Calculated properties

Tl2BeI4 (space group P21) by r²SCAN+rVV10 => average Bader volume per Tl atom 32.7 Å³, average Bader volume per Be atom 2.6 Å³, average Bader volume per I atom 46.9 Å³
La2GdSb3 (space group P-3m1) by r²SCAN+rVV10 => computed E_gap with SO coupling 0.00 eV